Relaxed structures from a DFT study of AlH(CH3)2 adsorbed on Al/Sc-terminated Al3Sc(111) precovered with 2.5 acac per nm²

They can include metastable forms and reference structures, such as a clean host or a free molecule. Learned potentials proposed many of the starting structures, and made any amorphous part.

A slab (Al85C27H42O10Sc28), relaxed in rev-vdW-DF2 with the first 56 atoms held:
192
Lattice="15.3199 0 0 -7.66 13.2674 0 0 0 27.5" pbc="T T F"
Sc 0 0 6
Al 7.66 0 6
Al 2.736 0.948 6
Al 10.396 0.948 6
Sc 5.471 1.895 6
Al 13.131 1.895 6
Al 0.547 2.843 6
Al 8.207 2.843 6
Al 3.283 3.791 6
Sc 10.943 3.791 6
Al -1.641 4.738 6
Al 6.019 4.738 6
Sc 1.094 5.686 6
Al 8.754 5.686 6
Al -3.83 6.634 6
Al 3.83 6.634 6
Al -1.094 7.581 6
Sc 6.566 7.581 6
Al 1.641 8.529 6
Al 9.301 8.529 6
Sc -3.283 9.477 6
Al 4.377 9.477 6
Al -0.547 10.424 6
Al 7.113 10.424 6
Al -5.471 11.372 6
Sc 2.189 11.372 6
Al -2.736 12.32 6
Al 4.924 12.32 6
Al 6.019 0.316 8.364
Al 13.678 0.316 8.364
Al 1.094 1.264 8.364
Sc 8.754 1.264 8.364
Al 3.83 2.211 8.364
Al 11.49 2.211 8.364
Sc -1.094 3.159 8.364
Al 6.566 3.159 8.364
Al 1.641 4.107 8.364
Al 9.301 4.107 8.364
Sc 4.377 5.054 8.364
Al 12.037 5.054 8.364
Al -0.547 6.002 8.364
Al 7.113 6.002 8.364
Al 2.189 6.95 8.364
Sc 9.848 6.95 8.364
Al -2.736 7.897 8.364
Al 4.924 7.897 8.364
Sc 0 8.845 8.364
Al 7.66 8.845 8.364
Al -4.924 9.793 8.364
Al 2.736 9.793 8.364
Al -2.189 10.74 8.364
Sc 5.471 10.74 8.364
Al 0.547 11.688 8.364
Al 8.207 11.688 8.364
Sc -4.377 12.636 8.364
Al 3.283 12.636 8.364
Al 0.03 4.425 10.714
Sc 7.702 4.405 10.665
Al 2.744 5.382 10.706
Sc -2.147 6.308 10.73
Al 0.554 7.29 10.713
Al 8.156 7.298 10.749
Al -4.374 8.231 10.734
Al -1.633 9.164 10.725
Al 3.837 11.046 10.746
Al -3.863 11.077 10.707
Sc -1.102 12.028 10.697
Al 6.558 12.014 10.722
Al 1.65 12.925 10.735
Al -6.018 12.961 10.739
Al 4.375 0.645 10.755
Sc 12.035 0.66 10.791
Al -0.566 1.626 10.769
Al 7.108 1.554 10.789
Sc 2.212 2.536 10.782
Al 9.883 2.524 10.831
Al 4.951 3.459 10.778
Al 12.569 3.47 10.798
Al 10.419 5.381 10.79
Al 5.465 6.298 10.828
Sc 3.292 8.234 10.806
Al 6.035 9.178 10.774
Al 1.05 10.062 10.787
Sc 8.772 10.1 10.864
Al -2.878 12.251 12.948
Al 4.852 12.264 12.948
Al 8.183 2.739 12.98
Al 6.069 4.64 13.021
Al -1.466 4.709 13.011
Al 8.686 5.735 12.989
Al -3.738 6.696 13.011
Sc 15.264 0.082 13.095
Al 2.694 0.82 13.11
Al 3.361 3.975 13.091
Sc 1.121 5.73 13.097
Al 3.827 6.602 13.131
Sc -3.349 9.491 13.071
Al -0.688 10.446 13.075
Al 7.014 10.569 13.078
Sc 2.113 11.242 13.141
Al 0.759 2.889 13.209
Al -1.069 7.669 13.154
Al 1.507 8.465 13.195
Al 0.056 13.175 13.198
Al 13.143 2.043 13.287
Sc 10.925 3.936 13.299
Sc 6.56 7.602 13.306
Al 4.486 9.6 13.255
Al 10.271 0.817 13.396
Sc 5.456 1.818 13.384
Al 9.363 8.32 13.409
Al -5.559 11.508 13.483
O 9.232 4.668 14.527
O 1.935 9.66 14.538
O 14.044 0.992 14.578
O 11.868 2.575 14.554
O 11.743 5.607 14.589
O 4.954 7.141 14.621
O -4.728 9.062 14.601
O 6.591 0.456 14.692
O 7.983 8.344 14.759
H 0.78 2.774 14.961
C 3.34 9.603 15.05
C 11.137 1.468 15.213
O 4.606 2.249 15.227
H 1.781 6.301 15.227
C -5.135 10.347 15.21
Al -0.147 4.23 15.35
H 3.253 11.776 15.358
H -3.059 10.943 15.545
C 13.423 0.446 15.685
H 9.265 2.502 15.684
C 9.16 5.088 15.805
H 7.075 5.463 15.836
C 11.457 6.006 15.838
C 4.235 7.332 15.776
C 8.01 9.19 15.845
C 12.114 0.632 15.948
C 1.129 5.673 15.874
H -2.657 7.751 15.859
C 3.459 8.415 15.945
C 3.479 10.846 15.916
C 6.534 0.18 15.986
C 8.968 10.128 16.022
H 7.136 12.092 15.973
C -4.004 10.833 16.106
H -0.464 11.409 16.078
C 10.114 2.025 16.195
H 0.836 12.598 16.155
H 4.219 5.252 16.27
H 5.919 9.093 16.339
H 4.509 10.961 16.282
C 4.654 1.759 16.416
H 7.511 3.848 16.384
C 7.829 4.907 16.43
C 10.234 5.707 16.431
H -1.867 6.323 16.544
H 0.544 6.397 16.465
C -2.832 6.852 16.487
H -4.246 11.824 16.525
C -0.194 12.397 16.495
C 6.704 12.935 16.543
H 1.831 5.167 16.558
H 12.951 3.775 16.652
C 5.603 0.796 16.816
H 9.705 1.2 16.799
C 4.388 6.223 16.766
C 6.903 8.97 16.819
H 2.788 10.798 16.781
H 11.741 0.145 16.852
H -0.113 0.305 16.862
H 2.609 2.056 16.935
H 10.581 2.753 16.883
C -1.296 3.688 16.872
H 2.865 8.457 16.869
H -3.836 10.126 16.941
H 8.865 10.764 16.905
H -1.109 2.639 17.145
H 5.414 6.208 17.165
H 6.941 7.942 17.216
C 3.605 2.248 17.373
H 6.201 12.539 17.436
H 3.686 3.339 17.501
H 7.811 5.256 17.471
H 10.084 6.043 17.459
H -3.136 7.168 17.493
H 3.687 6.341 17.602
H -0.215 12.34 17.59
H -1.062 4.314 17.749
H 6.974 9.67 17.662
H 5.589 0.478 17.859
H 3.671 1.764 18.355

A slab (Al85C27H42O10Sc28), relaxed in rev-vdW-DF2 with the first 56 atoms held:
192
Lattice="15.3199 0 0 -7.66 13.2674 0 0 0 27.5" pbc="T T F"
Sc 0 0 6
Al 7.66 0 6
Al 2.736 0.948 6
Al 10.396 0.948 6
Sc 5.471 1.895 6
Al 13.131 1.895 6
Al 0.547 2.843 6
Al 8.207 2.843 6
Al 3.283 3.791 6
Sc 10.943 3.791 6
Al -1.641 4.738 6
Al 6.019 4.738 6
Sc 1.094 5.686 6
Al 8.754 5.686 6
Al -3.83 6.634 6
Al 3.83 6.634 6
Al -1.094 7.581 6
Sc 6.566 7.581 6
Al 1.641 8.529 6
Al 9.301 8.529 6
Sc -3.283 9.477 6
Al 4.377 9.477 6
Al -0.547 10.424 6
Al 7.113 10.424 6
Al -5.471 11.372 6
Sc 2.189 11.372 6
Al -2.736 12.32 6
Al 4.924 12.32 6
Al 6.019 0.316 8.364
Al 13.678 0.316 8.364
Al 1.094 1.264 8.364
Sc 8.754 1.264 8.364
Al 3.83 2.211 8.364
Al 11.49 2.211 8.364
Sc -1.094 3.159 8.364
Al 6.566 3.159 8.364
Al 1.641 4.107 8.364
Al 9.301 4.107 8.364
Sc 4.377 5.054 8.364
Al 12.037 5.054 8.364
Al -0.547 6.002 8.364
Al 7.113 6.002 8.364
Al 2.189 6.95 8.364
Sc 9.848 6.95 8.364
Al -2.736 7.897 8.364
Al 4.924 7.897 8.364
Sc 0 8.845 8.364
Al 7.66 8.845 8.364
Al -4.924 9.793 8.364
Al 2.736 9.793 8.364
Al -2.189 10.74 8.364
Sc 5.471 10.74 8.364
Al 0.547 11.688 8.364
Al 8.207 11.688 8.364
Sc -4.377 12.636 8.364
Al 3.283 12.636 8.364
Al 4.363 0.644 10.74
Al 9.822 2.513 10.742
Al 12.591 3.478 10.746
Al -0.024 4.441 10.714
Sc 7.662 4.404 10.68
Al 2.722 5.365 10.706
Sc 3.309 8.166 10.67
Al 6.049 9.071 10.705
Al 1.151 10.127 10.73
Sc 8.722 10.122 10.678
Al 3.874 11.05 10.7
Al 1.631 12.936 10.726
Sc 12.041 0.604 10.81
Al 7.137 1.538 10.754
Al -0.55 1.592 10.787
Sc 2.207 2.538 10.814
Al 4.913 3.484 10.76
Al 10.375 5.367 10.78
Al 5.479 6.29 10.825
Sc -2.19 6.362 10.847
Al 0.55 7.314 10.756
Al 8.207 7.259 10.826
Al -4.405 8.214 10.816
Al -1.615 9.157 10.817
Al -3.838 11.06 10.769
Sc -1.103 11.967 10.772
Al 6.524 11.957 10.836
Al -6.058 12.977 10.771
Al 4.467 9.513 12.878
Al 10.178 1.044 12.976
Al 0.496 3.033 13.007
Al 6.01 4.646 13.042
Al 1.772 8.682 13.022
Al -5.494 11.404 12.977
Sc 5.448 1.864 13.092
Al 13.226 2.111 13.083
Al -1.72 4.694 13.086
Sc 1.033 5.796 13.097
Al 3.731 6.6 13.125
Al 9.303 8.575 13.09
Sc 2.441 11.524 13.132
Al -2.799 12.341 13.075
Al 7.675 0.002 13.177
Sc 10.857 3.751 13.177
Al 8.747 5.633 13.154
Sc -3.243 9.54 13.183
Al 7.103 10.311 13.216
Sc 15.169 0.037 13.306
Al 2.719 0.828 13.314
Al 8.127 2.862 13.284
Al 11.286 6.601 13.346
Al -0.935 7.786 13.328
Al 3.265 3.971 13.447
Al -0.21 10.503 13.442
Sc 6.536 7.491 13.488
Al 12.31 0.05 14.433
O 3.936 1.56 14.521
O -2.248 8.305 14.535
O 1.301 0.928 14.608
O -2.664 11.2 14.607
O -0.124 6.667 14.677
O 4.723 7.166 14.684
O 6.277 12.59 14.841
O 3.675 11.801 14.853
C -3.091 7.257 15.122
C 6.62 11.197 15.123
C 3.55 2.814 15.214
O -0.183 10.056 15.241
H 11.075 4.546 15.287
O 7.322 7.429 15.412
Al 10.3 1.834 15.475
H 5.638 3.352 15.599
C -0.908 6.02 15.614
C 1.303 1.729 15.737
H -4.686 8.645 15.679
C 4.166 10.816 15.692
H -6.681 11.766 15.682
H 11.825 0.928 15.818
C -2.231 6.26 15.785
C 5.478 10.501 15.754
H 0.445 4.376 15.881
H 2.397 7.393 15.94
H 2.309 9.77 15.895
C -2.741 11.365 15.93
C 2.314 2.591 15.993
C 10.944 3.672 15.963
H 2.796 5.677 15.972
C 4.501 6.963 15.977
H -4.786 11.941 16.029
H 4.006 0.02 16.084
H -0.818 1.841 16.066
C 4.695 3.186 16.148
C -4.039 7.877 16.14
C 7.812 11.157 16.073
H 8.175 10.122 16.176
C 3.096 6.661 16.377
H 5.739 9.669 16.413
C -0.741 9.967 16.396
C -3.812 12.257 16.441
H 11.907 3.559 16.487
C -0.143 5.085 16.489
H 10.62 7.095 16.542
C 3.1 10.204 16.532
H 1.135 13.244 16.489
C 0.105 1.571 16.613
H -2.717 5.666 16.56
C 6.892 7.209 16.602
H 10.189 4.021 16.691
H 4.472 4.118 16.691
C 9.021 1.023 16.75
H 8.066 1.573 16.762
C -1.892 10.685 16.776
H -0.02 0.528 16.937
H 4.862 2.385 16.893
H 2.211 3.192 16.901
C 5.53 7 16.906
H 0.388 8.226 16.892
H -3.485 8.34 16.977
H -0.819 4.515 17.14
H 0.566 5.642 17.125
H 2.622 10.989 17.144
H 7.538 11.536 17.076
H 3.507 9.43 17.196
C -0.059 9.088 17.406
H 0.191 2.21 17.502
H 8.578 6.274 17.518
H 2.985 6.646 17.47
H -3.852 12.252 17.537
C 7.924 7.146 17.693
H 8.568 8.039 17.658
H 9.432 1.039 17.775
H -2.127 10.713 17.841
H 5.262 6.827 17.948
H 0.75 9.638 17.916
H -0.766 8.735 18.168
H 7.474 7.056 18.689

A slab (Al85C27H42O10Sc28), relaxed in rev-vdW-DF2 with the first 56 atoms held:
192
Lattice="15.3199 0 0 -7.66 13.2674 0 0 0 27.5" pbc="T T F"
Sc 0 0 6
Al 7.66 0 6
Al 2.736 0.948 6
Al 10.396 0.948 6
Sc 5.471 1.895 6
Al 13.131 1.895 6
Al 0.547 2.843 6
Al 8.207 2.843 6
Al 3.283 3.791 6
Sc 10.943 3.791 6
Al -1.641 4.738 6
Al 6.019 4.738 6
Sc 1.094 5.686 6
Al 8.754 5.686 6
Al -3.83 6.634 6
Al 3.83 6.634 6
Al -1.094 7.581 6
Sc 6.566 7.581 6
Al 1.641 8.529 6
Al 9.301 8.529 6
Sc -3.283 9.477 6
Al 4.377 9.477 6
Al -0.547 10.424 6
Al 7.113 10.424 6
Al -5.471 11.372 6
Sc 2.189 11.372 6
Al -2.736 12.32 6
Al 4.924 12.32 6
Al 6.019 0.316 8.364
Al 13.678 0.316 8.364
Al 1.094 1.264 8.364
Sc 8.754 1.264 8.364
Al 3.83 2.211 8.364
Al 11.49 2.211 8.364
Sc -1.094 3.159 8.364
Al 6.566 3.159 8.364
Al 1.641 4.107 8.364
Al 9.301 4.107 8.364
Sc 4.377 5.054 8.364
Al 12.037 5.054 8.364
Al -0.547 6.002 8.364
Al 7.113 6.002 8.364
Al 2.189 6.95 8.364
Sc 9.848 6.95 8.364
Al -2.736 7.897 8.364
Al 4.924 7.897 8.364
Sc 0 8.845 8.364
Al 7.66 8.845 8.364
Al -4.924 9.793 8.364
Al 2.736 9.793 8.364
Al -2.189 10.74 8.364
Sc 5.471 10.74 8.364
Al 0.547 11.688 8.364
Al 8.207 11.688 8.364
Sc -4.377 12.636 8.364
Al 3.283 12.636 8.364
Al 4.403 0.65 10.738
Al -0.543 1.565 10.715
Sc 2.142 2.528 10.681
Al -0.01 4.487 10.727
Al 10.388 5.374 10.746
Al 5.494 6.318 10.746
Sc -2.186 6.376 10.726
Sc 3.337 8.215 10.707
Al -1.615 9.173 10.736
Sc 8.78 10.107 10.737
Al -3.836 11.05 10.694
Sc -1.127 11.979 10.712
Al 1.648 12.936 10.729
Sc 12.013 0.646 10.816
Al 7.144 1.556 10.815
Al 9.848 2.533 10.755
Al 4.897 3.505 10.775
Al 12.635 3.483 10.785
Sc 7.626 4.393 10.821
Al 2.683 5.379 10.753
Al 8.193 7.252 10.822
Al -4.415 8.17 10.782
Al 6.055 9.118 10.78
Al 1.116 10.108 10.753
Al 3.873 11.092 10.768
Al 6.604 12.008 10.767
Al -5.957 12.943 10.842
Al 0.554 7.316 10.861
Al 0.396 2.977 13.019
Al 3.208 3.795 12.978
Al -1.619 4.788 12.987
Al 3.795 6.501 13.008
Al 0.022 13.182 13.004
Al 2.853 1.025 13.064
Al 13.22 1.903 13.126
Al 8.86 5.688 13.11
Al 1.713 8.63 13.077
Sc -3.287 9.483 13.067
Al 4.399 9.476 13.117
Al -0.518 10.388 13.136
Al 7.114 10.448 13.084
Sc 2.255 11.387 13.137
Sc 0.029 0.022 13.207
Sc 5.496 2.018 13.171
Sc 11.015 3.792 13.15
Al -3.83 6.649 13.208
Al 9.323 8.516 13.162
Al -2.852 12.318 13.16
Al 5.001 12.29 13.197
Al 10.158 0.998 13.287
Al 8.289 2.814 13.304
Al 5.875 4.81 13.257
Al -1.138 7.715 13.313
Al -5.415 11.308 13.257
Sc 1.039 5.758 13.445
Sc 6.564 7.583 13.484
O 6.142 0.197 14.252
O 8.281 11.486 14.302
O 1.578 1.007 14.412
O 12.106 2.612 14.519
O 3.742 12.093 14.539
O 5.802 3.537 14.639
O 4.979 8.553 14.713
O -0.207 6.949 14.854
C 10.719 0.061 15.083
C 7.058 2.892 15.098
H -3.172 9.407 15.064
O 1.931 5.268 15.27
C 7.537 12.344 15.339
O 7.182 7.142 15.444
H 1.244 12.108 15.413
H 8.034 4.83 15.479
H 5.965 10.839 15.472
C 6.261 0.503 15.608
Al -4.514 8.508 15.571
C 12.229 1.997 15.746
C 1.661 0.727 15.754
C 11.639 0.814 15.985
C 6.705 1.719 15.969
C 7.81 3.882 15.987
C 4.714 8.602 16.012
H 2.598 8.922 15.974
H -0.867 9.247 16.041
C 1.927 12.794 15.958
H -3.167 6.223 16.056
C -0.003 7.294 16.119
H 3.571 10.398 16.074
C 6.59 11.47 16.119
H 3.683 1.35 16.178
H 10.411 6.019 16.245
C -6.854 13.063 16.221
H 8.965 0.354 16.329
H 2.461 2.609 16.341
H -1.208 2.866 16.268
H 8.76 3.444 16.335
H -1.161 11.764 16.304
H -2.829 12.344 16.343
C 11.241 6.728 16.418
C 3.502 9.358 16.434
C 2.649 1.536 16.516
C 1.922 5.74 16.462
C -1.783 12.652 16.515
C 6.756 7.328 16.637
H -5.533 10.686 16.592
C 13.102 2.748 16.698
H -1.922 8.018 16.734
C -0.876 8.358 16.693
H 5.899 12.115 16.683
H 3.897 5.013 16.848
H 8.676 9.329 16.843
C 9.739 9.613 16.833
H 7.122 10.814 16.833
H 2.333 12.239 16.826
H 12.7 3.762 16.867
H 7.184 4.115 16.87
C 1 6.717 16.89
C 5.547 7.995 16.936
H 11.812 0.381 16.981
H 6.796 1.879 17.052
H -6.879 12.86 17.298
C 2.973 5.224 17.407
H 8.555 6.445 17.425
H 11.337 6.856 17.513
H 3.391 9.351 17.526
H 2.588 1.319 17.591
H -1.662 12.939 17.567
H 13.182 2.224 17.659
H -0.549 8.633 17.704
C 7.593 6.824 17.784
H 2.639 4.279 17.867
H 1.085 7.069 17.918
H -5.194 9.473 17.859
H 5.274 8.092 17.987
H 3.179 5.938 18.216
H 7.064 6.017 18.317
H 7.771 7.631 18.511

A slab (Al85C27H42O10Sc28), relaxed in rev-vdW-DF2 with the first 56 atoms held:
192
Lattice="15.3199 0 0 -7.66 13.2674 0 0 0 27.5" pbc="T T F"
Sc 0 0 6
Al 7.66 0 6
Al 2.736 0.948 6
Al 10.396 0.948 6
Sc 5.471 1.895 6
Al 13.131 1.895 6
Al 0.547 2.843 6
Al 8.207 2.843 6
Al 3.283 3.791 6
Sc 10.943 3.791 6
Al -1.641 4.738 6
Al 6.019 4.738 6
Sc 1.094 5.686 6
Al 8.754 5.686 6
Al -3.83 6.634 6
Al 3.83 6.634 6
Al -1.094 7.581 6
Sc 6.566 7.581 6
Al 1.641 8.529 6
Al 9.301 8.529 6
Sc -3.283 9.477 6
Al 4.377 9.477 6
Al -0.547 10.424 6
Al 7.113 10.424 6
Al -5.471 11.372 6
Sc 2.189 11.372 6
Al -2.736 12.32 6
Al 4.924 12.32 6
Al 6.019 0.316 8.364
Al 13.678 0.316 8.364
Al 1.094 1.264 8.364
Sc 8.754 1.264 8.364
Al 3.83 2.211 8.364
Al 11.49 2.211 8.364
Sc -1.094 3.159 8.364
Al 6.566 3.159 8.364
Al 1.641 4.107 8.364
Al 9.301 4.107 8.364
Sc 4.377 5.054 8.364
Al 12.037 5.054 8.364
Al -0.547 6.002 8.364
Al 7.113 6.002 8.364
Al 2.189 6.95 8.364
Sc 9.848 6.95 8.364
Al -2.736 7.897 8.364
Al 4.924 7.897 8.364
Sc 0 8.845 8.364
Al 7.66 8.845 8.364
Al -4.924 9.793 8.364
Al 2.736 9.793 8.364
Al -2.189 10.74 8.364
Sc 5.471 10.74 8.364
Al 0.547 11.688 8.364
Al 8.207 11.688 8.364
Sc -4.377 12.636 8.364
Al 3.283 12.636 8.364
Sc 7.691 4.406 10.648
Al -0.554 1.604 10.741
Al 0.013 4.426 10.719
Al 2.752 5.382 10.684
Al 10.411 5.359 10.697
Sc -2.157 6.319 10.706
Al 0.592 7.255 10.662
Al 1.103 10.08 10.747
Al 3.833 11.063 10.737
Sc -1.118 11.987 10.697
Al 6.542 12.009 10.725
Al -6.038 12.96 10.724
Al 4.37 0.657 10.817
Sc 12.031 0.678 10.802
Al 7.102 1.561 10.81
Sc 2.207 2.539 10.804
Al 9.829 2.492 10.753
Al 4.947 3.464 10.753
Al 12.611 3.475 10.753
Al 5.48 6.303 10.825
Al 8.23 7.263 10.839
Al -4.371 8.203 10.85
Sc 3.304 8.24 10.802
Al -1.624 9.141 10.79
Al 6.049 9.162 10.789
Sc 8.764 10.114 10.846
Al -3.868 11.05 10.783
Al 1.609 12.947 10.767
Al 8.274 2.836 13.031
Al 3.37 4.011 13.033
Al 6.079 4.686 13.01
Al -1.566 4.792 13.024
Al -0.546 10.503 13.04
Al 4.832 12.264 12.96
Al -2.801 12.378 12.984
Sc 15.251 0.087 13.1
Al 0.632 2.911 13.139
Sc 10.97 3.768 13.051
Al 8.811 5.615 13.134
Sc 1.137 5.741 13.069
Al 11.496 6.533 13.085
Al 3.838 6.628 13.1
Al -0.996 7.542 13.063
Al 7.032 10.552 13.065
Sc 2.139 11.294 13.128
Al 2.663 0.907 13.221
Al 1.513 8.511 13.171
Sc -3.237 9.487 13.192
Al 0.004 13.252 13.187
Al 13.212 2.029 13.272
Sc 6.609 7.554 13.315
Al 4.514 9.593 13.282
Al 10.234 0.856 13.425
Sc 5.445 1.92 13.445
Al 9.359 8.384 13.398
Al -5.517 11.557 13.417
O -2.585 7.561 14.346
O 11.979 2.677 14.514
O 2.023 9.668 14.519
O 14 0.89 14.614
O 4.976 7.098 14.585
O -4.798 9.222 14.578
O -1.569 10.053 14.57
O 3.681 1.571 14.74
O 8.01 8.285 14.765
H 0.638 2.904 14.872
C 3.408 9.537 15.078
C 11.133 1.654 15.168
H 1.793 6.355 15.177
C -5.278 10.48 15.2
O 6.243 2.325 15.317
Al -0.239 4.363 15.312
H 3.385 11.697 15.449
H 9.538 3.085 15.605
H -3.318 11.386 15.617
C 13.299 0.425 15.707
C -2.582 7.6 15.72
C 1.114 5.745 15.812
C 4.264 7.246 15.752
C 7.969 9.147 15.841
C -1.267 9.703 15.828
C 12.002 0.729 15.93
C 3.483 8.323 15.943
H 1.793 0.332 16.027
H 12.008 5.593 16.002
C 8.836 10.171 15.997
C 3.577 10.749 15.984
H 0.496 10.878 16.048
C 3.512 1.606 16.055
C 10.18 2.356 16.127
C -4.214 11.028 16.146
H 6.915 12.009 16.074
H 4.165 5.157 16.215
H 10.79 6.877 16.153
H 1.439 2.013 16.421
H 0.533 6.488 16.387
C -3.476 6.619 16.38
C -1.835 8.554 16.388
H 5.91 8.863 16.406
H 4.606 10.813 16.365
C 5.816 2.423 16.522
H 1.79 5.224 16.512
C 2.175 1.205 16.582
H 9.516 1.61 16.593
C -0.448 10.681 16.587
C 6.47 12.859 16.623
H 13.309 3.076 16.742
C 4.45 6.107 16.699
H -0.979 11.65 16.659
H -4.626 11.885 16.698
H 11.551 0.277 16.817
C 6.917 8.821 16.845
H 2.882 10.696 16.845
C 4.515 2.042 16.91
H 10.738 2.881 16.925
C -1.194 3.78 16.945
H 2.893 8.35 16.871
H -3.916 10.261 16.883
H 8.681 10.791 16.883
H 14.96 0.191 17.033
H 5.516 6.018 16.968
H 7.263 3.869 17.136
H 7.064 7.796 17.226
C 6.785 2.961 17.537
H -1.601 4.649 17.487
H -3.342 6.633 17.47
H -1.748 8.438 17.471
H 5.876 12.474 17.462
H -0.472 3.286 17.62
H 3.858 6.244 17.613
H -0.216 10.318 17.597
H 2.22 0.976 17.655
H 7.591 2.231 17.713
H 6.958 9.515 17.695
H 4.267 2.095 17.971
H 6.3 3.19 18.495

A slab (Al85C27H42O10Sc28), relaxed in rev-vdW-DF2 with the first 56 atoms held:
192
Lattice="15.3199 0 0 -7.66 13.2674 0 0 0 27.5" pbc="T T F"
Sc 0 0 6
Al 7.66 0 6
Al 2.736 0.948 6
Al 10.396 0.948 6
Sc 5.471 1.895 6
Al 13.131 1.895 6
Al 0.547 2.843 6
Al 8.207 2.843 6
Al 3.283 3.791 6
Sc 10.943 3.791 6
Al -1.641 4.738 6
Al 6.019 4.738 6
Sc 1.094 5.686 6
Al 8.754 5.686 6
Al -3.83 6.634 6
Al 3.83 6.634 6
Al -1.094 7.581 6
Sc 6.566 7.581 6
Al 1.641 8.529 6
Al 9.301 8.529 6
Sc -3.283 9.477 6
Al 4.377 9.477 6
Al -0.547 10.424 6
Al 7.113 10.424 6
Al -5.471 11.372 6
Sc 2.189 11.372 6
Al -2.736 12.32 6
Al 4.924 12.32 6
Al 6.019 0.316 8.364
Al 13.678 0.316 8.364
Al 1.094 1.264 8.364
Sc 8.754 1.264 8.364
Al 3.83 2.211 8.364
Al 11.49 2.211 8.364
Sc -1.094 3.159 8.364
Al 6.566 3.159 8.364
Al 1.641 4.107 8.364
Al 9.301 4.107 8.364
Sc 4.377 5.054 8.364
Al 12.037 5.054 8.364
Al -0.547 6.002 8.364
Al 7.113 6.002 8.364
Al 2.189 6.95 8.364
Sc 9.848 6.95 8.364
Al -2.736 7.897 8.364
Al 4.924 7.897 8.364
Sc 0 8.845 8.364
Al 7.66 8.845 8.364
Al -4.924 9.793 8.364
Al 2.736 9.793 8.364
Al -2.189 10.74 8.364
Sc 5.471 10.74 8.364
Al 0.547 11.688 8.364
Al 8.207 11.688 8.364
Sc -4.377 12.636 8.364
Al 3.283 12.636 8.364
Sc 8.766 10.084 10.63
Al 4.391 0.649 10.719
Al 7.1 1.597 10.722
Al 12.584 3.48 10.745
Al -0.01 4.429 10.732
Sc 7.665 4.422 10.652
Al 2.718 5.358 10.707
Sc 3.324 8.195 10.739
Al -3.81 11.038 10.731
Al 3.834 11.061 10.701
Al 1.661 12.955 10.731
Sc 12.064 0.661 10.772
Al -0.514 1.579 10.79
Al 9.823 2.494 10.781
Al 4.903 3.531 10.76
Al 10.379 5.364 10.779
Al 5.484 6.32 10.832
Sc -2.181 6.366 10.799
Al 8.202 7.246 10.804
Al 0.561 7.287 10.765
Al -4.376 8.195 10.777
Al 6.04 9.141 10.757
Al -1.626 9.164 10.806
Al 1.117 10.097 10.759
Sc -1.033 12.02 10.757
Al 6.552 11.981 10.828
Al -6.019 12.939 10.815
Sc 2.225 2.518 10.864
Al -1.722 4.679 12.946
Al -2.76 12.282 12.919
Al 6.037 4.72 13.048
Al 9.342 8.508 13.032
Al 7.146 10.354 13.016
Al -5.488 11.302 13.039
Al 10.316 0.903 13.085
Sc 5.367 1.917 13.09
Al 8.071 2.873 13.077
Al 0.466 2.954 13.065
Sc 1.055 5.73 13.132
Al 1.72 8.534 13.062
Al 4.409 9.66 13.062
Sc 2.172 11.379 13.121
Al 4.877 12.299 13.115
Sc 10.864 3.694 13.161
Al 8.745 5.653 13.181
Al 3.764 6.551 13.202
Sc -3.294 9.453 13.168
Al -0.5 10.429 13.176
Al 7.683 0.212 13.308
Al 13.247 2.017 13.259
Al -0.956 7.721 13.349
Sc 7.653 13.237 13.312
Al 2.777 0.703 13.366
Al 3.272 3.922 13.439
Al 11.35 6.524 13.401
Sc 6.541 7.585 13.436
O -2.198 11.037 14.337
O 10.718 2.038 14.485
O 0.569 11.086 14.521
O 4.022 1.373 14.581
O -0.231 6.463 14.623
O -2.229 8.284 14.564
O 6.011 12.788 14.591
O 1.419 0.753 14.723
O 4.769 7.232 14.7
C 12.105 1.996 15.047
C 0.227 12.38 15.137
C 3.677 2.687 15.164
C -3.079 7.25 15.188
H 11.983 4.175 15.349
O 7.308 7.967 15.332
H 2.346 12.807 15.426
H 5.784 3.171 15.541
H -4.732 8.628 15.593
C -2.165 11.657 15.583
C -0.919 6.028 15.74
H -4.204 12.277 15.714
C 1.454 1.621 15.792
C 5.307 12.974 15.758
C 12.185 3.243 15.915
C -1.016 12.291 15.947
C 12.229 0.812 15.95
C 2.433 2.541 15.955
C -2.213 6.338 15.965
C 4.562 7.273 16.01
C 1.403 12.808 16
C 4.823 3.098 16.082
H 0.378 4.365 16.111
H 2.996 5.828 16.101
H 2.434 7.506 16.092
C -4.083 7.909 16.125
H 5.055 10.903 16.241
H -0.642 1.584 16.263
H 13.191 3.367 16.34
H 0.353 8.748 16.253
C -3.466 11.715 16.311
H 8.928 0.572 16.364
H 4.634 4.089 16.525
C 3.219 6.838 16.485
H 10.573 7.135 16.542
C 6.857 8.078 16.524
H -3.866 10.707 16.492
H 11.446 3.189 16.737
C -0.079 5.209 16.66
C 5.425 11.831 16.713
C 0.332 1.433 16.754
H 2.341 3.2 16.823
H -1.081 12.961 16.811
H 11.671 0.87 16.895
H 4.94 2.363 16.9
H -2.656 5.912 16.869
C 5.539 7.719 16.886
H 1.541 12.136 16.865
H -3.57 8.427 16.955
H 1.63 9.769 16.956
H 6.484 11.656 16.969
H 0.336 0.4 17.144
H 0.741 5.819 17.072
C 0.67 9.274 17.168
H 8.296 9.515 17.177
H -3.344 12.22 17.279
H -0.671 4.819 17.498
H 0.413 2.125 17.602
H 3.162 6.838 17.581
C 7.813 8.601 17.559
H 4.856 12.018 17.633
H 8.618 7.867 17.727
Al -0.758 10.457 17.836
H 5.266 7.78 17.939
H 0.85 8.506 17.943
H -2.201 9.774 17.992
H 7.321 8.814 18.515
H 0.55 12.426 19.008
C -0.366 11.846 19.196
H -1.195 12.563 19.319
H -0.239 11.351 20.175
